DFT results

PbGeTi2O6 (P4/mmm) by DFT-PBEsol => cell volume per atom 11.7 Å³ per atom